Calculated properties

[DFT-r2SCAN] indium gallium oxide (amorphous, 1 In per 5 Ga), Ga atom (bonded to 4 O; 3.91 Å from the defect) at an O vacancy holding one H (charge +1; as H on metal; the missing O was bonded to 1 In and 2 Ga; nearest metals Ga at 1.7 Å, Ga at 1.8 Å, In at 2.6 Å, Ga at 3.3 Å and In at 3.7 Å) (remark: such values missed their lab check; a learned potential made the glass): quadrupole interaction constant C_Q of the ⁷¹Ga nucleus = -22.4 MHz, electric field gradient asymmetry parameter = 0.83